1. YAlO3 [R-3], +1% isotropic strain within the (0001) plane: vdW-DF-cx (remark: doubtful: it includes the strain energy of another functional's geometry) strain energy -1.004 meV atom⁻¹
2. B4N3P [Pmm2]: PBE+D3(BJ) E_form -0.49 eV per atom
3. PbO [Pmn21], +1.6% isotropic strain within the (010) plane: PBE0@PBE (remark: doubtful: the step to a band edge, which was taken from another method's bands, may not hold here) calculated band gap Eg 3.31 eV [experimental value: unstrained PbO (phase not stated): band gap 2.8 eV]
4. W4CoP [P4/mcc]: MACE-MPA-0 (machine-learned potential) K0 276 GPa